the gas-phase dissociative electron attachment e⁻ + AlMe2(iBu) → AlMe2⁻ + iBu
functional: PBE0-D3(BJ)//ωB97X-D3(BJ)
remark: not checked against measurements
minimum energy thermochemically required for the reaction at 0 K: 2.42 eV

dissociative electron capture by gaseous GaH(NH3) to form atomic hydrogen and Ga(NH3)⁻ (a loose cluster of fragments)
functional: r²SCAN-D4//ωB97X-D3(BJ)
remark: not checked against measurements
minimum energy thermochemically required for the reaction at 0 K: 2.55 eV